Task: estimate the ωB97M-V/SMD//B3LYP-D4 result for the third intermediate along the aqueous HF2⁻ etching pathway of SnO2, modeled as Sn-O bond cleavage in the Sn(OH)3-OSn(OH)3 cluster (6 further explicit waters, etchant at 1 mol/L, a path on which the metal first binds the new group; at this point: with the bond whole and a new group other than water on the metal).
Answer: Wiberg bond index of the Sn–O bond to the leaving group 0.25, intrinsic atomic orbital partial charge on the central tin atom 2.00 e and partial charge on the leaving oxygen from intrinsic atomic orbital analysis -0.70 e

Task: estimate the ωB97M-V/SMD//B3LYP-D4 result for the first transition state in the aqueous cleavage of the Sn-O bond of Sn(OH)3-OSn(OH)3 (a cluster model of SnO2) by HF2⁻ (6 further explicit waters, etchant at 1 mol/L, a path on which the metal first binds the new group; at this point: Sn-F forms and H transfer).
Answer: Wiberg bond index of the Sn–O bond to the leaving group 0.39, intrinsic atomic orbital partial charge on the central tin atom 1.97 e, partial charge on the leaving oxygen from intrinsic atomic orbital analysis -0.84 e and Sn-F WBO (bond being formed) 0.03

Q: What does ωB97M-V/SMD//B3LYP-D4 give for TS1 for Sn-O cleavage of Sn(OH)3-OSn(OH)3 (SnO2 cluster model) by aqueous F⁻ (3 further explicit waters, etchant at 1 mol/L, a path on which the metal first binds the new group; at this point: Sn-F forms and H transfer)?
A: The Wiberg bond index of the Sn–O bond to the leaving group is 0.41, the intrinsic atomic orbital partial charge on the central tin atom is 1.96 e, the partial charge on the leaving oxygen from intrinsic atomic orbital analysis is -0.86 e and the Sn-F WBO (bond being formed) is 0.04.

Task: estimate the ωB97M-V/SMD//B3LYP-D4 result for the intermediate of HF/H3O⁺-mediated Sn-O bond scission in Sn(OH)F2-OSn(OH)3, a cluster model of SnO2, in aqueous solution (3 further explicit waters, etchant at 1 mol/L, its parts already together, a path on which the metal first binds the new group; at this point: with the bond whole and a new group other than water on the metal).
Answer: Wiberg bond index of the Sn–O bond to the leaving group 0.40, intrinsic atomic orbital partial charge on the central tin atom 2.10 e and partial charge on the leaving oxygen from intrinsic atomic orbital analysis -0.84 e

Q: What does ωB97M-V/SMD//B3LYP-D4 give for the second intermediate in the aqueous cleavage of the Sn-O bond of Sn(OH)3-OSn(OH)3 (a cluster model of SnO2) by HF2⁻ (no further explicit waters, etchant at 1 mol/L, a path on which the metal first binds the new group; at this point: with the bond whole and a new group other than water on the metal)?
A: The Wiberg bond index of the Sn–O bond to the leaving group is 0.67, the intrinsic atomic orbital partial charge on the central tin atom is 2.03 e and the partial charge on the leaving oxygen from intrinsic atomic orbital analysis is -1.05 e.

Task: estimate the ωB97M-V/SMD//B3LYP-D4 result for the first transition state in the aqueous cleavage of the Sn-O bond of Sn(CH3)(OH)2-OSn(OH)2CH3 (a cluster model of a tin-oxo resist) by Cl⁻ (3 further explicit waters, etchant at 1 mol/L, a path on which the metal first binds the new group; at this point: Sn-Cl forms).
Answer: Wiberg bond index of the Sn–O bond to the leaving group 0.54 and Sn-Cl WBO (bond being formed) 0.13

Task: estimate the ωB97M-V/SMD//B3LYP-D4 result for the second intermediate in the aqueous cleavage of the Sn-O bond of Sn(OH)3-OSn(OH)3 (a cluster model of SnO2) by oxalic acid (3 further explicit waters, etchant at 1 mol/L, a path on which the metal first binds the new group; at this point: with the bond whole and a new group other than water on the metal).
Answer: Wiberg bond index of the Sn–O bond to the leaving group 0.38